Calculated properties

Crystal  Space group  Case  Method  Result
Ag₃Ba₂YO₆  P4/mmm  under 4 GPa  r²SCAN  length of lattice vector a 4.031 angstrom; c lattice constant 12.08 angstrom; calculated density 6.625 g/cm3; nearest-neighbor distance averaged over all atoms 2.196 angstrom; shortest Ag nearest-neighbour distance 1.999 angstrom; distance from silver to the furthest atom in its first coordination sphere 2.023 angstrom
ordered PtGe₀.₅Si₀.₅  Pmma  -  PBEsol  length of lattice vector a 4.898 angstrom; b 4.902 angstrom; c lattice constant 5.009 angstrom; calculated density 13.56 g/cm3; nearest-neighbor distance averaged over all atoms 2.483 angstrom
In₇P₃As₃Sb  Imm2  -  r²SCAN  length of lattice vector a 4.306 angstrom; b 4.307 angstrom; c lattice constant 42.52 angstrom; calculated density 5.236 g/cm3; nearest-neighbor distance averaged over all atoms 2.615 angstrom
Ca2Mg3Cu2  C2/m  -  r²SCAN  length of lattice vector a 10.74 angstrom; b 4.251 angstrom; c lattice constant 7.709 angstrom; calculated density 2.914 g/cm3; nearest-neighbor distance averaged over all atoms 2.826 angstrom; conventional-cell β 114.9 °